Calculated properties

Calculations on Y substituting for Mg in MgCN2 (space group R-3m) (1 in 16) with HSE06 (remark: doubtful: the k-mesh, or the interpolation on it, may be too coarse) yield a theoretical largest eigenvalue gap in the neighborhood of the Fermi level of 4.376 eV, a total spin magnetic moment of the cell of 1 μB and a max. atomic spin moment ms of 0.154 μB.
With HSE06, we obtain for ordered In0.2Al0.8As0.6Sb0.4 (space group Cm) an E_f of -0.4 eV/atom.
Calculations on the Ti3Au4 (100) surface (space group I4/mmm) (5.0 Å film) with r2SCAN (remark: doubtful) yield a specific surface energy of 1.8 J m-2.
Calculations on the (110) surface of Y2ZnAl (space group Fm-3m) (5.0 Å film) with HSE06 yield an electronic density of states near the Fermi level (within about 0.2 eV) of 0.710 states/eV per atom.
Calculations on IrAl5 (space group I4/mcm) with r2SCAN yield an electronic density of states near the Fermi level (within about 0.4 eV) of 0.271 states/eV per atom.
With PBEsol+DMFT, we obtain for a substitutional copper impurity at the nickel site in Ru2PtNiAl4 (space group P4/mmm) (1 in 4) a largest long-lived d-shell local moment in the paramagnetic state of 0.051 μB and a largest unscreened (instantaneous) d-shell local moment of 1.347 μB.
Calculations on NbSiSb (space group P4/nmm) with LDA (remark: doubtful: it includes the strain energy of another functional's geometry) yield an E_f of -0.5 eV/atom.
With PBEsol, we obtain for a substitutional sulfur impurity at the oxygen site (site 5 of 5) in PbZrO3 (space group Pbam) (1 in 24) a substitutional energy of 2.9 eV.
Calculations on the LiO3 (100) surface (space group Imm2) (5.4 Å film) with HSE06 yield an EA of 4.8 eV.
With PBEsol, we obtain for the (100) surface of SrPdCuGe2 (space group I-4m2) (6.5 Å film) an electronic density of states near the Fermi level (within about 0.2 eV) of 0.664 states/eV per atom.
With SevenNet-l3i5 (machine-learned potential), we obtain for FeSi4P4 (space group P1) an atomic volume of 16 Å³/atom.
With r2SCAN, we obtain for the Hf4Pd (110) surface (space group I4/mmm) (4.5 Å film) a WF of 3.9 eV.
Calculations on the V4Rh (010) surface (space group C2/m) (4.1 Å film) with r2SCAN yield a WF of 4.5 eV.
With SOGGA, we obtain for VRu5 (space group P1) an electronic density of states near the Fermi level (within about 0.4 eV) of 0.897 states/eV per atom.
With PBEsol, we obtain for Cu6AlSn (space group P-6m2) (remark: doubtful) an energy of mixing ΔE_mix (reference states: Cu3Sn and Cu3Al, both in space group P63/mmc) of 19.24 meV/atom.
With MS-B86bl, we obtain for the neutral palladium vacancy (next to 2 Bi, 8 Pd and 2 Ti) in TiPd6Bi (space group P4/mmm) (32-atom cell, from the pure elements) (remark: doubtful: it includes the strain energy of another functional's geometry) a formation energy E_f of 1.6 eV.